Relaxed structures from a DFT study of C2H4 adsorbed on bare GaAs(110)

They can include metastable forms and reference structures, such as a clean host or a free molecule. Learned potentials proposed many of the starting structures, and made any amorphous part.

A slab (As30C2Ga30H4), relaxed in r2SCAN+rVV10 with the first 24 atoms held:
66
Lattice="11.9803 0 0 0 11.2952 0 0 0 29" pbc="T T F"
As 1.997 1.584 5
As 5.99 1.583 5.001
As 9.984 1.584 5
As 1.997 7.231 5
As 5.99 7.231 5
As 9.984 7.231 5
Ga 0 0.397 5.671
Ga 3.993 0.396 5.671
Ga 7.987 0.396 5.671
Ga 0 6.044 5.671
Ga 3.993 6.044 5.671
Ga 7.987 6.044 5.671
Ga 1.996 2.787 7.159
Ga 5.99 2.787 7.159
Ga 9.984 2.787 7.159
As 0 4.211 7.239
As 3.993 4.21 7.239
As 7.987 4.21 7.239
Ga 1.997 8.434 7.158
Ga 5.99 8.434 7.159
Ga 9.984 8.434 7.158
As 0 9.858 7.238
As 3.994 9.858 7.238
As 7.987 9.858 7.238
As 1.998 1.418 9.223
As 5.988 1.419 9.224
As 9.984 1.419 9.225
Ga 3.993 5.65 9.227
Ga 7.989 5.657 9.225
Ga 11.978 5.658 9.224
As 1.999 7.087 9.233
As 5.988 7.087 9.234
As 9.983 7.093 9.233
Ga 0.002 11.283 9.237
Ga 7.984 11.284 9.237
Ga 3.994 11.275 9.258
As 3.994 4.187 11.197
As 7.989 4.203 11.197
As 11.978 4.203 11.196
As 0.009 9.861 11.247
As 7.979 9.861 11.247
Ga 1.991 2.777 11.28
Ga 5.996 2.776 11.282
Ga 9.984 2.787 11.28
Ga 2.014 8.438 11.309
Ga 5.973 8.439 11.31
Ga 9.984 8.446 11.309
As 3.993 9.886 11.283
Ga 0.002 0.423 12.796
Ga 7.984 0.422 12.796
Ga 3.994 6.002 12.768
Ga 8.005 6.019 12.771
Ga 11.962 6.018 12.77
Ga 3.992 0.313 13.026
As 1.979 1.641 13.446
As 6.007 1.639 13.449
As 1.992 7.173 13.439
As 5.995 7.174 13.441
As 9.983 1.608 13.452
As 9.984 7.22 13.46
H 2.754 9.558 14.652
H 5.229 9.567 14.667
C 3.314 10.338 15.16
C 4.657 10.343 15.169
H 2.745 11.074 15.715
H 5.213 11.084 15.73

A slab (As30C2Ga30H4), relaxed in r2SCAN+rVV10 with the first 24 atoms held:
66
Lattice="11.9803 0 0 0 11.2952 0 0 0 29" pbc="T T F"
As 1.997 1.584 5
As 5.99 1.583 5.001
As 9.984 1.584 5
As 1.997 7.231 5
As 5.99 7.231 5
As 9.984 7.231 5
Ga 0 0.397 5.671
Ga 3.993 0.396 5.671
Ga 7.987 0.396 5.671
Ga 0 6.044 5.671
Ga 3.993 6.044 5.671
Ga 7.987 6.044 5.671
Ga 1.996 2.787 7.159
Ga 5.99 2.787 7.159
Ga 9.984 2.787 7.159
As 0 4.211 7.239
As 3.993 4.21 7.239
As 7.987 4.21 7.239
Ga 1.997 8.434 7.158
Ga 5.99 8.434 7.159
Ga 9.984 8.434 7.158
As 0 9.858 7.238
As 3.994 9.858 7.238
As 7.987 9.858 7.238
As 1.999 1.419 9.224
As 5.989 1.418 9.222
As 9.984 1.419 9.225
Ga 3.994 5.65 9.227
Ga 0 5.657 9.225
Ga 7.991 5.657 9.224
As 2.001 7.087 9.233
As 5.989 7.086 9.233
As 9.986 7.092 9.233
Ga 0.003 11.283 9.238
Ga 7.985 11.283 9.237
Ga 3.994 11.275 9.257
As 0 4.199 11.196
As 3.995 4.187 11.197
As 7.991 4.206 11.198
As 0.01 9.86 11.247
As 7.981 9.861 11.247
Ga 1.995 2.773 11.285
Ga 5.999 2.779 11.277
Ga 9.985 2.786 11.28
Ga 2.015 8.438 11.31
Ga 5.975 8.438 11.308
Ga 9.985 8.445 11.309
As 3.996 9.885 11.281
Ga 0.009 0.419 12.799
Ga 7.992 0.424 12.794
Ga 3.993 6.002 12.768
Ga 8.002 6.022 12.773
Ga 11.958 6.013 12.769
Ga 4.003 0.311 13.024
As 6.015 1.643 13.443
As 1.988 7.167 13.437
As 5.991 7.179 13.442
As 1.988 1.633 13.452
As 9.99 1.607 13.452
As 9.984 7.22 13.46
H 2.883 9.47 14.617
H 5.352 9.65 14.703
C 3.375 10.287 15.137
C 4.714 10.384 15.187
H 2.74 10.983 15.674
H 5.199 11.164 15.761

A slab (As30C2Ga30H4), relaxed in r2SCAN+rVV10 with the first 24 atoms held:
66
Lattice="11.9803 0 0 0 11.2952 0 0 0 29" pbc="T T F"
As 1.997 1.584 5
As 5.99 1.583 5.001
As 9.984 1.584 5
As 1.997 7.231 5
As 5.99 7.231 5
As 9.984 7.231 5
Ga 0 0.397 5.671
Ga 3.993 0.396 5.671
Ga 7.987 0.396 5.671
Ga 0 6.044 5.671
Ga 3.993 6.044 5.671
Ga 7.987 6.044 5.671
Ga 1.996 2.787 7.159
Ga 5.99 2.787 7.159
Ga 9.984 2.787 7.159
As 0 4.211 7.239
As 3.993 4.21 7.239
As 7.987 4.21 7.239
Ga 1.997 8.434 7.158
Ga 5.99 8.434 7.159
Ga 9.984 8.434 7.158
As 0 9.858 7.238
As 3.994 9.858 7.238
As 7.987 9.858 7.238
Ga 3.989 0.011 9.224
Ga 7.988 0.001 9.228
Ga 11.979 0.006 9.225
As 1.993 1.442 9.232
As 5.992 1.438 9.234
As 9.981 1.439 9.234
Ga 3.996 5.637 9.235
Ga 11.978 5.639 9.238
As 1.999 7.068 9.225
As 5.992 7.068 9.222
As 9.983 7.072 9.23
Ga 7.99 5.632 9.253
As 3.998 4.211 11.241
As 11.973 4.213 11.245
As 0.003 9.842 11.195
As 7.986 9.841 11.205
As 3.993 9.862 11.202
Ga 1.996 2.795 11.307
Ga 6.004 2.792 11.308
Ga 9.972 2.788 11.314
As 7.985 4.232 11.27
Ga 2.001 8.435 11.281
Ga 5.981 8.432 11.274
Ga 9.984 8.423 11.299
Ga 0.034 0.361 12.765
Ga 3.993 0.383 12.78
Ga 7.995 0.366 12.775
Ga 3.982 6.067 12.786
Ga 11.97 6.066 12.798
Ga 7.969 5.963 12.996
As 10.013 1.519 13.441
As 5.958 7.286 13.432
As 2.004 1.573 13.46
As 5.997 1.554 13.452
As 1.989 7.253 13.452
As 9.984 7.264 13.461
H 8.096 3.342 14.576
C 8.381 4.305 14.982
H 9.441 4.522 15.04
H 6.404 4.892 15.434
C 7.456 5.152 15.453
H 7.722 6.1 15.908

A slab (As30C2Ga30H4), relaxed in r2SCAN+rVV10 with the first 24 atoms held:
66
Lattice="11.9803 0 0 0 11.2952 0 0 0 29" pbc="T T F"
As 1.997 1.584 5
As 5.99 1.583 5.001
As 9.984 1.584 5
As 1.997 7.231 5
As 5.99 7.231 5
As 9.984 7.231 5
Ga 0 0.397 5.671
Ga 3.993 0.396 5.671
Ga 7.987 0.396 5.671
Ga 0 6.044 5.671
Ga 3.993 6.044 5.671
Ga 7.987 6.044 5.671
Ga 1.996 2.787 7.159
Ga 5.99 2.787 7.159
Ga 9.984 2.787 7.159
As 0 4.211 7.239
As 3.993 4.21 7.239
As 7.987 4.21 7.239
Ga 1.997 8.434 7.158
Ga 5.99 8.434 7.159
Ga 9.984 8.434 7.158
As 0 9.858 7.238
As 3.994 9.858 7.238
As 7.987 9.858 7.238
As 1.998 1.418 9.223
As 5.988 1.419 9.224
As 9.984 1.419 9.225
Ga 3.993 5.65 9.227
Ga 7.988 5.657 9.225
Ga 11.977 5.658 9.225
As 1.998 7.087 9.233
As 5.987 7.087 9.233
As 9.983 7.092 9.233
Ga 0.002 11.283 9.237
Ga 7.984 11.284 9.237
Ga 3.993 11.275 9.258
As 3.993 4.187 11.198
As 7.988 4.202 11.197
As 11.978 4.204 11.197
As 0.008 9.861 11.247
As 7.978 9.861 11.247
Ga 1.99 2.778 11.279
Ga 5.994 2.775 11.282
Ga 9.983 2.786 11.28
Ga 2.013 8.438 11.309
Ga 5.973 8.438 11.309
Ga 9.983 8.446 11.309
As 3.992 9.886 11.282
Ga 0 0.423 12.795
Ga 7.982 0.421 12.797
Ga 3.994 6.002 12.768
Ga 8.006 6.017 12.77
Ga 11.964 6.019 12.771
Ga 3.989 0.313 13.025
As 1.977 1.642 13.445
As 6.004 1.637 13.45
As 1.993 7.175 13.441
As 5.996 7.172 13.439
As 9.981 1.608 13.452
As 9.984 7.219 13.46
H 5.186 9.533 14.647
H 2.711 9.591 14.669
C 4.642 10.324 15.157
C 3.3 10.355 15.17
H 5.227 11.049 15.71
H 2.76 11.107 15.732
